Simulation summary

Task: estimate the ωB97X-D3(BJ) result for the product complex of the gas-phase reaction CoCp2 + Si(NH2)4 → Co(NHSi(NH2)3)Cp + CpH (doublet; second reactant: a molecular model of an amino group; surface modeled: silicon nitride).
Answer: Co-C distance (bond that the reaction breaks) 3.71 Å, Co-C Mayer bond order (bond that the reaction breaks) 0.00, H-N distance (bond that the reaction breaks) 2.55 Å, H-N Mayer bond order (bond that the reaction breaks) 0.03, Co-N distance (bond that the reaction forms) 1.86 Å and Co-N Mayer bond order (bond that the reaction forms) 0.68

Q: What does ωB97X-D3(BJ) give for gaseous Co(CO)2(NO)(PH3)⁻ (doublet, anion of: dicarbonyl(nitrosyl)(phosphine)cobalt)?
A: The Co-C distance (center to ligand) is 1.754 Å, the Co-N distance is 1.799 Å, the Co-P distance is 2.164 Å, the C-Co-C angle is 103 degrees, the smallest C-Co-N angle is 115 degrees and the largest C-Co-N angle is 119 degrees.

Q: What does ωB97X-D3(BJ) give for the entrance-channel complex of the gas-phase Co(CH₂CHCH₂)(CO)₃ + AlCl₃ → CoCl(CO)₃ + Al(CH₂CHCH₂)Cl₂ exchange reaction (singlet)?
A: The Co-C distance (bond that the reaction breaks) is 2.02 Å, the Co-C Mayer bond order (bond that the reaction breaks) is 1.96, the Al-Cl distance (bond that the reaction breaks) is 2.12 Å, the Al-Cl Mayer bond order (bond that the reaction breaks) is 1.11, the Co-Cl distance (bond that the reaction forms) is 3.74 Å and the Co-Cl Mayer bond order (bond that the reaction forms) is 0.02.

Task: estimate the ωB97X-D3(BJ) result for the transition state of the gas-phase reaction CoCp(CO)2 + Si(CH3)(OSiH3)3 → Co(CH3)(CO)2 + Si(OSiH3)3(cyclo[CHCHCHCHCH]) (singlet path, step 2 of 2; second reactant: a molecular model of a methyl; surface modeled: a low-k organosilicate).
Answer: Co-C distance (bond that the reaction breaks) 2.04 Å, Co-C Mayer bond order (bond that the reaction breaks) 0.57, Si-C distance (bond that the reaction breaks) 3.06 Å, Si-C Mayer bond order (bond that the reaction breaks) 0.03, Co-C distance (bond that the reaction forms) 1.97 Å and Co-C Mayer bond order (bond that the reaction forms) 0.97